Ta2NiZn2O8 [C2/c, No. 15] / r2SCAN+U / calculated density 7.83 g/cm³ / decomposition energy ΔEd (compound minus competing phases) 9 meV/atom
BiMg2VO6 [Pnma] / DD-RSH-CAM with spin-orbit coupling / calculated excess of the smallest direct bandgap over the fundamental bandgap at the DD-RSH-CAM level 0.00 eV
Er3ScS6 [P21/m], (10-1) surface / r2SCAN+rVV10 / surface energy per unit area 0.97 J/m2
ReLa2O5 [I4/m, No. 87] / HSE06 hybrid DFT / net spin moment 0.00 μB per atom